Computed values

r²SCAN gives tetragonal MoRe2O9 (P4/mmm) (-3% [110] uniaxial strain) a calculated band gap of 0.0 eV.

LDA predicts that tetragonal CuGeO2 (P4/nmm) (under 2.5 GPa pressure) has a calculated band gap of 0.0 eV.

GGA-PBE gives MoSiC2 (P63mc) (P3m1 order with 50% unlike pairs) a calculated band gap of 0.0 eV.

PBE0 predicts that tetragonal HgAgNaTe2 (P-4m2) has a calculated band gap of 1.1 eV.